Computed values

1. β-Ga2O3 (C2/m, no. 12), (Be(Ga) + C(O)) complex, charge +1, on the O site with 3 Ga at 1.84 to 1.94 Å and the Ga site with 4 O at 1.84 to 1.87 Å, atom: Be with 2 O at 1.52 to 1.55 Å and 1 C at 1.68 Å, part of the defect: HSE06 ΔSCF on r2SCAN geometries (remark: such values missed their lab check, which had only other elements) core-level Be 1s binding-energy shift (relative to Be on Ga's site at charge -1) -0.10 eV